Simulation summary

PBEsol on HSE06 geometries gives interstitial C next to interstitial O in 4H-SiC [P63mc] (4H polytype, charge +1, spin 1/2, about Cs symmetry, nucleus: C with 1 C at 1.44 Å and 3 Si at 1.85 to 1.92 Å, 1.44 Å from the atom with the most spin) an isotropic ¹³C hyperfine coupling constant of -8.54 MHz, a b(¹³C) (where A∥ = a + 2b) of 7.17 MHz and a ∫(ρ↑ − ρ↓) dV over the atom's Voronoi cell of 0.077 electrons.